First-principles data

r²SCAN predicts that an O atom (bonded to 3 In and 1 Zn; 2.67 Å from the defect) at an O vacancy (charge 0; the missing O was bonded to 2 In, 1 Ga and 1 Zn; nearest metals Zn at 1.6 Å, Ga at 1.7 Å, In at 2.4 Å, In at 2.6 Å and In at 3.5 Å) in amorphous multicomponent oxide with In, Ga and Zn cations in a mole ratio of 2:3:1 (remark: not checked against measurements; a learned potential made the glass; with the core hole its sign may differ) has an O 1s binding energy shift in the initial-state approximation, relative to the O mean in the pristine film of 0.25 eV and an initial-state O 1s core-level shift (CLS) from the same atom's binding energy in the pristine structure of -0.02 eV.
r²SCAN gives an O atom (bonded to 3 In; 3.64 Å from the defect) at an O vacancy with one H 2.5 Å away (charge -1; as H on metal; the missing O was bonded to 4 In; the metals nearest to the vacant site are In at 1.6 Å, In at 1.9 Å, In at 2.4 Å, In at 2.6 Å and Zn at 3.6 Å) in amorphous ternary oxide containing indium and zinc in a mole ratio of 2 to 1 (remark: not checked against measurements; a learned potential made the glass; it may ionize in a larger cell; metals trap two of the electrons, and in HSE06 such forms are almost never as stable as charge +1; without the cell's charged background, about 0.2 eV higher per unit of positive charge; with the core hole its sign may differ) an O 1s binding energy shift in the initial-state approximation, relative to the O mean in the pristine film of -0.06 eV and an initial-state O 1s core-level shift (CLS) from the same atom's binding energy in the pristine structure of 0.20 eV.
r²SCAN predicts that an O atom (bonded to 1 Ga and 2 Zn; 2.46 Å from the defect) at interstitial H (charge -1; as H on metal; nearest metals Zn at 1.6 Å, Zn at 1.8 Å, Ga at 2.5 Å, Zn at 3.1 Å and In at 3.2 Å) in amorphous multicomponent oxide with In, Ga and Zn cations in a mole ratio of 1:3:6 (remark: not checked against measurements; a learned potential made the glass; usually not the lowest form at this charge; without the cell's charged background, about 0.2 eV higher per unit of positive charge; with the core hole its sign may differ) has an O 1s binding energy shift in the initial-state approximation, relative to the O mean in the pristine film of 0.15 eV and an initial-state O 1s core-level shift (CLS) from the same atom's binding energy in the pristine structure of 0.17 eV.
r²SCAN predicts that an O atom (bonded to 3 Ga; 2.96 Å from the defect) at an O vacancy holding two H (charge +2; as one H on metal and a hydroxyl; the missing O was bonded to 3 Ga; nearest metals Ga at 1.8 Å, Ga at 2.3 Å, Ga at 2.7 Å, Ga at 3.0 Å and Ga at 3.0 Å) in amorphous ternary oxide containing indium and gallium in a mole ratio of 1 to 2 (remark: not checked against measurements; a learned potential made the glass; without the cell's charged background, about 0.2 eV higher per unit of positive charge; with the core hole its sign may differ) has an O 1s binding energy shift in the initial-state approximation, relative to the O mean in the pristine film of 0.33 eV and an initial-state O 1s core-level shift (CLS) from the same atom's binding energy in the pristine structure of 0.14 eV.
r²SCAN predicts that an O atom (bonded to 2 In and 1 Ga; 2.97 Å from the defect) at interstitial H (charge -1; as H on metal; nearest metals Zn at 1.7 Å, Zn at 1.7 Å, Ga at 2.6 Å, Ga at 3.1 Å and In at 3.3 Å) in amorphous multicomponent oxide with In, Ga and Zn cations in a mole ratio of 1:4:1 (remark: not checked against measurements; a learned potential made the glass; usually not the lowest form at this charge; without the cell's charged background, about 0.2 eV higher per unit of positive charge; with the core hole its sign may differ) has an O 1s binding energy shift in the initial-state approximation, relative to the O mean in the pristine film of -0.05 eV and an initial-state O 1s core-level shift (CLS) from the same atom's binding energy in the pristine structure of 0.00 eV.
r²SCAN predicts that an O atom (bonded to 1 Ga and 3 Zn; 2.77 Å from the defect) at an O vacancy (charge 0; the missing O was bonded to 5 Zn; nearest metals Zn at 1.9 Å, Zn at 2.0 Å, Zn at 2.1 Å, Zn at 2.4 Å and Zn at 2.6 Å) in amorphous ternary oxide containing gallium and zinc in a mole ratio of 1 to 5 (remark: not checked against measurements; a learned potential made the glass; with the core hole its sign may differ) has an O 1s binding energy shift in the initial-state approximation, relative to the O mean in the pristine film of 0.52 eV and an initial-state O 1s core-level shift (CLS) from the same atom's binding energy in the pristine structure of 0.11 eV.
r²SCAN gives an O atom (bonded to 3 In; 2.77 Å from the defect) at an O vacancy with one H 2.6 Å away (charge -1; as H on metal; the missing O was bonded to 3 In and 1 Zn; the metals nearest to the vacant site are Ga at 1.7 Å, In at 1.7 Å, In at 2.5 Å, In at 2.9 Å and Zn at 3.2 Å) in amorphous In-Ga-Zn oxide (In:Ga:Zn = 4:1:1) (remark: not checked against measurements; a learned potential made the glass; metals trap two of the electrons, and in HSE06 such forms are almost never as stable as charge +1; without the cell's charged background, about 0.2 eV higher per unit of positive charge; with the core hole its sign may differ) an O 1s binding energy shift in the initial-state approximation, relative to the O mean in the pristine film of -0.71 eV and an initial-state O 1s core-level shift (CLS) from the same atom's binding energy in the pristine structure of -0.03 eV.
r²SCAN gives an O atom (bonded to 3 In; 3.24 Å from the defect) at an O vacancy holding two H (charge 0; as two H on metals; the missing O was bonded to 1 In and 2 Ga; nearest metals Ga at 2.0 Å, Ga at 2.1 Å, In at 2.4 Å, In at 2.9 Å and Ga at 3.6 Å) in amorphous ternary oxide containing indium and gallium in a mole ratio of 2 to 1 (remark: not checked against measurements; a learned potential made the glass; with the core hole its sign may differ) an O 1s binding energy shift in the initial-state approximation, relative to the O mean in the pristine film of 0.09 eV and an initial-state O 1s core-level shift (CLS) from the same atom's binding energy in the pristine structure of -0.10 eV.
r²SCAN gives an O atom (bonded to 1 In and 3 Zn; 3.00 Å from the defect) at interstitial H (charge +1; as a hydroxyl; nearest metals In at 2.6 Å, In at 2.6 Å, In at 2.8 Å, Zn at 2.9 Å and Zn at 3.1 Å) in amorphous ternary oxide containing indium and zinc in a mole ratio of 1 to 1 (remark: not checked against measurements; a learned potential made the glass; without the cell's charged background, about 0.2 eV higher per unit of positive charge; with the core hole its sign may differ) an O 1s binding energy shift in the initial-state approximation, relative to the O mean in the pristine film of 0.36 eV and an initial-state O 1s core-level shift (CLS) from the same atom's binding energy in the pristine structure of -0.08 eV.
r²SCAN gives an O atom (bonded to 2 In and 2 Zn; 3.39 Å from the defect) at an O vacancy (charge 0; the missing O was bonded to 2 In and 2 Zn; nearest metals Zn at 1.7 Å, In at 2.1 Å, In at 2.1 Å, Zn at 2.7 Å and Zn at 3.3 Å) in amorphous ternary oxide containing indium and zinc in a mole ratio of 1 to 2 (remark: not checked against measurements; a learned potential made the glass; it may ionize in a larger cell; with the core hole its sign may differ) an O 1s binding energy shift in the initial-state approximation, relative to the O mean in the pristine film of 0.15 eV and an initial-state O 1s core-level shift (CLS) from the same atom's binding energy in the pristine structure of 0.00 eV.
r²SCAN gives an O atom (bonded to 4 Zn; 3.13 Å from the defect) at interstitial H (charge -1; as a hydroxyl; nearest metals Zn at 2.4 Å, Zn at 2.6 Å, Zn at 2.6 Å, Zn at 2.6 Å and Zn at 2.7 Å) in amorphous ternary oxide containing gallium and zinc in a mole ratio of 1 to 2 (remark: not checked against measurements; a learned potential made the glass; metals trap two of the electrons, and in HSE06 such forms are almost never as stable as charge +1; includes a lasting rearrangement of the glass; without the cell's charged background, about 0.2 eV higher per unit of positive charge; with the core hole its sign may differ) an O 1s binding energy shift in the initial-state approximation, relative to the O mean in the pristine film of 0.10 eV and an initial-state O 1s core-level shift (CLS) from the same atom's binding energy in the pristine structure of 0.05 eV.
r²SCAN predicts that an O atom (bonded to 2 In and 1 Ga; 3.20 Å from the defect) at an O vacancy with one H 3.1 Å away (charge -1; as H on metal; the missing O was bonded to 4 In; the metals nearest to the vacant site are In at 1.7 Å, In at 1.9 Å, In at 2.2 Å, In at 3.1 Å and In at 3.7 Å) in amorphous multicomponent oxide with In, Ga and Zn cations in a mole ratio of 10:1:1 (remark: not checked against measurements; a learned potential made the glass; it may ionize in a larger cell; metals trap two of the electrons, and in HSE06 such forms are almost never as stable as charge +1; without the cell's charged background, about 0.2 eV higher per unit of positive charge; with the core hole its sign may differ) has an O 1s binding energy shift in the initial-state approximation, relative to the O mean in the pristine film of -0.14 eV and an initial-state O 1s core-level shift (CLS) from the same atom's binding energy in the pristine structure of -0.01 eV.
r²SCAN gives an O atom (bonded to 2 In and 1 Zn; 2.95 Å from the defect) at an O vacancy holding one H (charge +1; as H on metal; the missing O was bonded to 3 In; nearest metals In at 2.0 Å, In at 2.5 Å, In at 3.2 Å, In at 3.3 Å and Ga at 3.5 Å) in amorphous multicomponent oxide with In, Ga and Zn cations in a mole ratio of 3:2:1 (remark: not checked against measurements; a learned potential made the glass; without the cell's charged background, about 0.2 eV higher per unit of positive charge; with the core hole its sign may differ) an O 1s binding energy shift in the initial-state approximation, relative to the O mean in the pristine film of 0.07 eV and an initial-state O 1s core-level shift (CLS) from the same atom's binding energy in the pristine structure of 0.29 eV.
r²SCAN gives an O atom (bonded to 3 Ga; 2.48 Å from the defect) at an O vacancy holding one H (charge -1; as H on metal; the missing O was bonded to 1 In and 2 Ga; nearest metals Ga at 1.3 Å, Ga at 1.8 Å, In at 2.4 Å, Ga at 3.1 Å and Ga at 3.6 Å) in amorphous ternary oxide containing indium and gallium in a mole ratio of 1 to 5 (remark: not checked against measurements; a learned potential made the glass; the structure isn't a minimum in HSE06; it may ionize in a larger cell; metals trap two of the electrons, and in HSE06 such forms are almost never as stable as charge +1; without the cell's charged background, about 0.2 eV higher per unit of positive charge; with the core hole its sign may differ) an O 1s binding energy shift in the initial-state approximation, relative to the O mean in the pristine film of 0.27 eV and an initial-state O 1s core-level shift (CLS) from the same atom's binding energy in the pristine structure of 0.00 eV.
r²SCAN gives an O atom (neighbours Ga at 1.86 Å (which has 5 O), Ga at 1.87 Å (4 O), Zn at 1.92 Å (4 O); 3.73 Å from the defect) at interstitial H (charge -1; as H on metal; nearest metals Zn at 1.6 Å, Ga at 1.9 Å, Ga at 3.0 Å, Ga at 3.1 Å and Ga at 3.2 Å) in amorphous In-Ga-Zn oxide (In:Ga:Zn = 1:2:1) (remark: not checked against measurements; a learned potential made the glass; usually not the lowest form at this charge; without the cell's charged background, about 0.2 eV higher per unit of positive charge; with the core hole its sign may differ) an O 1s binding energy shift in the initial-state approximation, relative to the O mean in the pristine film of -0.54 eV and an initial-state O 1s core-level shift (CLS) from the same atom's binding energy in the pristine structure of -0.42 eV.
r²SCAN gives an O atom (bonded to 3 In and 1 Zn; 3.76 Å from the defect) at an O vacancy holding two H (charge 0; as two H on metals; the missing O was bonded to 3 In; nearest metals In at 1.8 Å, In at 2.3 Å, In at 2.4 Å, In at 3.1 Å and In at 3.3 Å) in amorphous ternary oxide containing indium and zinc in a mole ratio of 5 to 1 (remark: not checked against measurements; a learned potential made the glass; with the core hole its sign may differ) an O 1s binding energy shift in the initial-state approximation, relative to the O mean in the pristine film of 0.31 eV and an initial-state O 1s core-level shift (CLS) from the same atom's binding energy in the pristine structure of 0.19 eV.